Q: What does r2SCAN give for the (103) surface of Ca4SiTe2 (Pnma)?
A: The γ_surf is 0.50 J m-2.

Task: estimate the r2SCAN result for the (010) B2 Fe2 Ga1 surface (#65).
Answer: γ_surf 1.69 J m-2

Q: What does r²SCAN+rVV10 give for the (001) Se5 Te1 W3 surface (#8)?
A: The γ_surf is 0.18 J m-2.

Task: estimate the r2SCAN result for the (10-1) Bi11 F1 Mn1 O29 S6 surface (#1).
Answer: γ_surf 0.31 J m-2